Simulation summary

formula & symmetry & case & theory & remark & result \\
\hline
alpha-Al2O3 & R-3c & La on Al's site next to interstitial O, charge 0, C1 symmetry, local vibrational mode: the highest of 2, mainly a stretch of O-O & RPBE at r2SCAN's lattice & its lab check passed, but had no case like this & mode frequency (harmonic) 1037 cm⁻¹ \\
diamond-cubic Ge & Fd-3m & C on Ge's site next to interstitial O, at the measured lattice, charge 0, Cs symmetry, local vibrational mode: the 2nd highest of 5 & HSE06 & - & harmonic vibrational frequency (64-site supercell, single k-point) 625 cm⁻¹ \\